Calculated properties

2H-WSe2 [P63/mmc, hexagonal], interstitial Cu atom, atoms exchanged with reservoirs of the pure elements by r2SCAN+rVV10 with HSE06 band edges (remark: a lower state may be missing; not checked against measurements) => formation energy with Fermi level in mid gap 1.49 eV, most stable charge with Fermi level in mid gap 1 e
gaseous TeH(CF3), name: hydrido(trifluoromethyl)tellurium by B2GP-PLYP-D3(BJ)//ωB97X-D3(BJ) (remark: not checked against measurements) => vertical ionization energy 9.34 eV, adiabatic ionization energy 9.18 eV, adiabatic electron affinity 0.66 eV, anion vertical detachment energy 1.85 eV
first intermediate in the aqueous cleavage of the Ge-Si bond of Ge(SiH3)(OH)2-SiH3 (a cluster model of SiGe) by water (helped by F⁻), 3 further explicit waters, etchant at 1 mol/L, associative path; at this point: adduct by ωB97M-V/SMD//B3LYP-D4 => Ge-Si Wiberg bond order (bond to the leaving group) 0.93, intrinsic atomic orbital charge on the central Ge 0.87 e, intrinsic atomic orbital charge on the leaving Si 0.38 e
Hf0.5Zr0.5O2 in the polar orthorhombic Pca2_1 structure with Y replacing 6.25% and Ce replacing 3.12% of the cations, charge-balanced by vacancies on 1.56% of the O sites, at zero stress, single quasirandom Zr15Hf14Y2CeO63 supercell without domain walls, tensor axes: 1 long axis, 3 along P (P = 0 in fluorite) by PBEsol (remark: not checked against measurements) => elastic constant C44 78 GPa, elastic constant C55 76 GPa, elastic constant C66 107 GPa
a-InGaZnO (In:Ga:Zn = 3:1:2), O atom (bonded to 1 In, 1 Ga and 1 Zn; to 2 In, 1 Ga and 1 Zn without the defect; 3.43 Å from the defect) at interstitial H (charge -1; as a hydroxyl; nearest metals Zn at 2.3 Å, In at 2.4 Å, In at 2.7 Å, In at 2.8 Å and In at 3.0 Å) by r²SCAN (remark: such values missed their lab check; a learned potential made the glass; metals trap two of the electrons, and in HSE06 such forms are almost never as stable as charge +1; includes a lasting rearrangement of the glass) => quadrupole coupling C_Q of ¹⁷O 3.38 MHz, field-gradient asymmetry η 0.35
a-InGaZnO4 cooled at a rate of 3 × 10¹² K/s, Ga atom (bonded to 5 O; 2.37 Å from the defect) at an O vacancy holding two H (charge +2; as one H on metal and a hydroxyl; the missing O was bonded to 3 In and 1 Zn; nearest metals In at 2.1 Å, In at 2.1 Å, In at 2.6 Å, Zn at 2.7 Å and Ga at 3.2 Å) by r²SCAN (remark: such values missed their lab check; a learned potential made the glass) => quadrupole coupling C_Q of ⁷¹Ga -9.6 MHz, field-gradient asymmetry η 0.80
atomic Cl adsorbed on GaN(0001), with three Cl for every four top Ga atoms, coverage 0.95 per nm², reacted: on 1 Ga, Cl came loose from the slab, and in the surface 4 Ga-Cl bonds opened and 1 Ga-Cl bond formed by ωB97M-V//r2SCAN+rVV10 (remark: not checked against measurements; the slab has an unscreened polarization field; other products may be lower) => reactive adsorption energy from the gas (negative if exothermic) -0.34 eV
single Mo adatom on the Ru_0.75Au_0.25 top layer of Ru(0001) by r2SCAN+rVV10 (remark: the slab's magnetism may be an artefact; the added element's arrangement is assumed) => distance to the nearest Ru atom (at the easiest hop's saddle) 2.16 Å, height above the clean surface's outermost atom (at the easiest hop's saddle) 1.73 Å, Bader charge (at the easiest hop's saddle) 0.60 e, magnitude of its Hirshfeld spin moment (at the easiest hop's saddle) 2.17 μB
Al impurity in the bcc-Mo Σ3(110) twist GB, energetically preferred site, 0.84 nm² of boundary area per solute atom by r²SCAN => shortest Al-Mo distance from the solute 2.70 Å, Bader charge of the Al solute 1.02 e, Voronoi volume of the Al solute 15.9 Å³
pristine (0001) face of the α polymorph of Al2O3, ordered monolayer of C6H6O (R-OH → RO* + H*, R = phenyl, H* on a surface anion), 1-molecule cell, 2.56 molecules/nm² by rev-vdW-DF2 (remark: this kind of calculation missed its lab check; such tilts were far too large) => tilt of the tails from the surface normal 73 degrees
amorphous SiO2 capacitor with W(110) electrodes and 1.8 excess O atoms per nm², W atom (bonded to 2 O at 2.04 to 2.25 Å and 7 W at 2.60 to 3.19 Å; in the electrode's outer plane) in a stack by r²SCAN (remark: one small model of the interface; the stack has a lower, rebuilt form) => Bader charge of W (ground state) 0.49 e
Si(100)-(2×1), with one F on each dimer atom, etch step (*Si)2(*SiF)Si• + CH3Cl(g) → (*Si)2(*SiF)SiCl + CH3(g) (the dangling bond taking Cl from CH3Cl), 1.18 nm² cell by transition-state theory on RPBE//r2SCAN+rVV10 (remark: r2SCAN+rVV10 missed its lab check on barriers; semilocal DFT tends to lower or remove radicals' barriers) => log10 of the rate of crossing the barrier in s⁻¹ (from the gas at 1 Torr, per free site, 25 °C) -1.7, log10 of the rate of crossing the barrier in s⁻¹ (from the gas at 1 Torr, per free site, 250 °C) 0.6, log10 of the rate of crossing the barrier in s⁻¹ (from the gas at 1 Torr, per free site, 600 °C) 2.0
exchange reaction TiBr4(g) + Al(C2H5)3(g) → Ti(C2H5)Br3(g) + Al(C2H5)2Br(g) by PW6B95-D3(BJ)//ωB97X-D3(BJ) (remark: not checked against measurements) => transition-state enthalpy at 298 K (relative to the separated reactants, singlet path, step 1 of 2) -29.7 kJ/mol
fcc Al, substitutional Ru by PBEsol (remark: this method missed its lab check) => relaxation volume -10.2 Å³, slope of the formation energy with tensile biaxial strain in the (111) plane 58 meV/%, slope of the formation energy with tensile strain under uniaxial stress along [100] 16 meV/%
surface reaction CHOH(a) → COH(a) + H(a) on the Si termination of hexagonal MoSi2(10-11) by harmonic transition-state theory on r2SCAN+rVV10//rev-vdW-DF2 (remark: the same calculation in rev-vdW-DF2 missed its lab check on barriers; the barrier may be too low, as DFT didn't follow the whole path) => log10 of the forward rate constant in s⁻¹ (200 °C) 5.6, log10 of the forward rate constant in s⁻¹ (300 °C) 7.0, log10 of the forward rate constant in s⁻¹ (400 °C) 7.9, log10 of the backward rate constant in s⁻¹ (300 °C, per site at unit coverages) 7.1
TiN (100), bare, reaction [C6H5S]* + Ru(tmm)(CO)3 → [C6H5S]Ru(tmm)(CO)2* + CO (Ru(tmm)(CO)3 = tricarbonyl(trimethylenemethane)ruthenium) at a full inhibitor layer of benzenethiol (bound by PhSH → C6H5S* + ½ H2; 2.8 per nm²), lateral cell area: 1.78 nm² by optB88-vdW//r2SCAN+rVV10 (remark: not checked against measurements; a higher saddle may lie on the way; a spectator ligand has slipped on or left its metal; an unconfirmed saddle) => transition-state energy (relative to the separated reactants) 0.79 eV